Calculated properties

Compound & Space group & System & Functional & Remark & Result \\
\hline
monoclinic HfO2 & P21/c & Si on Hf's site next to W on Hf's site, net spin 1 μB at charge +1 and 2 μB at charge 0, in a metastable form at charge +1 & hybrid DFT (HSE06) & the carrier changes its orbital on the way; such barriers missed their lab check, and real ones can be far lower & classical capture barrier from the configuration-coordinate curves (electron capture at charge +1) 0.59 eV; Marcus capture barrier (electron capture at charge +1) 0.58 eV \\
wurtzite GaN & P6$_{3}$mc, No. 186 & sulfur-vacancy pair (S$_\text{N}$–V$_\text{Ga}$), net magnetization 1 μB (q = -1), 0 μB (q = -2) & DD-r²SCAN & from an extrapolated curve; such barriers missed their lab check, and real ones can be far lower & classical capture barrier from the configuration-coordinate curves (hole capture at charge -2) 1.20 eV \\
rutile TiO$_{2}$ & P4$_{2}$/mnm, No. 136 & rhenium on the titanium site, spin state with total moment 1 μB for defect charge +2 and 2 μB for defect charge +1, metastable form of the defect at charge +1 & DD-r²SCAN & depends on the cell's size; the host also self-traps holes; such barriers missed their lab check, and real ones can be far lower & classical capture barrier from the configuration-coordinate curves (hole capture at charge +1) 0.57 eV; Marcus capture barrier (hole capture at charge +1) 0.58 eV \\
monoclinic Ga$_{2}$O$_{3}$ & - & hafnium-vacancy pair (Hf$_\text{Ga}$–V$_\text{Ga}$), at Ga sites with 4 O neighbors (average 1.84 Å) and 4 O neighbors (average 1.84 Å), spin moment 1 μB in the -1 charge state and 0 μB in the -2 charge state, with the -2 charge state in a metastable structure & DFT (r2SCAN) & it has rearranged away from the named sites; one charge is never the lowest (negative U); such barriers missed their lab check, and real ones can be far lower & classical capture barrier from the configuration-coordinate curves (electron capture at charge -1) 0.05 eV; Marcus capture barrier (electron capture at charge -1) 0.15 eV \\
zincite (ZnO) & - & carbon on the oxygen site, net magnetization 0 μB (q = +4), 1 μB (q = +3) & DD-r²SCAN & the same atoms are lower as another defect; one charge is never the lowest (negative U); an unsure charge correction; from an extrapolated curve; such barriers missed their lab check, and real ones can be far lower & classical capture barrier from the configuration-coordinate curves (electron capture at charge +4) 0.07 eV; Marcus capture barrier (electron capture at charge +4) 0.03 eV; Marcus capture barrier (hole capture at charge +3) 0.09 eV \\
diamond-cubic Ge & Fd-3m & Bi on Ge's site next to P on Ge's site, net spin 1 μB at charge +1 and 0 μB at charge 0 & hybrid DFT (HSE06) & one charge is never the lowest (negative U); it has rearranged away from the named sites; one vibration describes it poorly; from an extrapolated curve; such barriers missed their lab check, and real ones can be far lower & classical capture barrier from the configuration-coordinate curves (electron capture at charge +1) 0.07 eV; Marcus capture barrier (electron capture at charge +1) 0.00 eV; Marcus capture barrier (hole capture at charge 0) 0.06 eV \\
cubic BAs & F-43m & Fe on B's site, net spin 5 μB at charge 0 and 4 μB at charge -1 & hybrid DFT (HSE06) & the spin is unsure; such barriers missed their lab check, and real ones can be far lower & classical capture barrier from the configuration-coordinate curves (hole capture at charge -1) 1.44 eV; Marcus capture barrier (hole capture at charge -1) 1.58 eV \\
alpha-quartz SiO$_{2}$ & P3$_{2}$21, No. 154 & magnesium-vacancy pair (Mg$_\text{Si}$–V$_\text{O}$), spin state with total moment 0 μB for defect charge 0 and 1 μB for defect charge -1, metastable form of the defect at charge 0 & HISS & it has rearranged away from the named sites; one vibration describes it poorly; from an extrapolated curve; such barriers missed their lab check, and real ones can be far lower & classical capture barrier from the configuration-coordinate curves (electron capture at charge 0) 0.12 eV \\